{"compound": "4H-carborundum", "space_group": "P6₃mc, No. 186", "system": "substitutional Mg impurity at the Si site adjacent to a substitutional Sc impurity at the Si site, 4H polytype, charge -1, spin 1, on the hexagonal site of Si and the quasi-cubic site of Si, about C1 symmetry, nucleus: Si with 4 C at 1.81 to 1.89 Å, 1.81 Å from the atom with the most spin", "method": "r2SCAN on HSE06 geometries", "remark": "the ground state is unsure", "spin density integrated over the atom's Voronoi cell [electrons]": 0.002}
{"compound": "m-hafnium(IV) oxide", "system": "substitutional F impurity at the O site adjacent to a substitutional Nb impurity at the Hf site, charge -1, spin 1/2, on the O site with 3 Hf at a mean 2.08 Å, about C1 symmetry, nucleus: Nb with 6 O at 2.10 to 2.28 Å and 1 F at 2.24 Å, part of the defect and with the most spin", "method": "PBEsol on HSE06 geometries", "remark": "this charge is never the stable one", "spin density integrated over the atom's Voronoi cell [electrons]": 0.789}